Crystal	Space group	Theory	Result
Ba₃Al₅	No. 194	r2SCAN	phonon cut-off frequency ν_max 309 cm-1; phonon band center 151 cm-1; θD (from mean phonon frequency) 289 K; width of the widest forbidden frequency range between phonon bands 24 cm-1; zero-point energy (ZPE) 28.1 meV per atom; cv at 298 K 0.345 J g⁻¹ K⁻¹
ordered Cd₀.₅Zn₀.₅Te	No. 8	r2SCAN+rVV10	cv at 298 K 0.223 J g⁻¹ K⁻¹